{"compound": "anti-CdI2-type CTa₂", "experimental value": "a = 3.105, c = 4.944 Å (hcp), density 15.1 g/cm³ (298 K)", "method": "DFT-r2SCAN", "unit cell dimension a [angstrom]": 3.111, "c-axis lattice parameter [angstrom]": 4.942, "density [g/cc]": 14.99, "mean nearest-neighbour distance [angstrom]": 2.189, "smallest first-neighbour distance of carbon [angstrom]": 2.189, "maximum distance from C to its first-shell neighbors [angstrom]": 2.189}
{"compound": "orthorhombic SnTaV", "space_group": "Imma, No. 74", "method": "optPBE-vdW", "density of electronic states g(E) within roughly 0.2 eV on either side of the Fermi level [states/eV per atom]": 0.795}
{"compound": "orthorhombic OSn", "space_group": "Pmn2₁, No. 31", "system": "biaxial ε∥ = +2%, (001) plane", "method": "r²SCAN+rVV10", "lowest zone-centre optic mode frequency (negative when imaginary) [cm-1]": 103.7}
{"compound": "trigonal Ag₂CoInPd", "space_group": "P3m1, No. 156", "method": "DFT-r2SCAN", "remark": "without LO-TO splitting", "highest-frequency Γ mode without LO–TO splitting [cm-1]": 215}
{"compound": "In4BAs2PSb2", "space_group": "Cm", "system": "-1.6% biaxial strain in the (001) plane", "method": "DFT (LDA)", "volume per atom [A^3/atom]": 25.3}
{"compound": "trigonal ordered In₀.₁₂₅Ga₀.₈₇₅Se₀.₇₅S₀.₂₅", "space_group": "P3m1, No. 156", "system": "at p = 2 GPa", "method": "HSE06+D3(BJ)", "calculated energy band gap [eV]": 1.73}
{"compound": "trigonal AgAuIn₂Pd", "space_group": "P3m1, No. 156", "method": "DFT-PBEsol", "lowest zone-centre optic mode frequency (negative when imaginary) [cm-1]": 59.38}
{"compound": "YV2Al4", "space_group": "I4/mmm", "method": "DFT-PBEsol", "remark": "without LO-TO splitting", "highest-frequency Γ mode without LO–TO splitting [cm-1]": 362}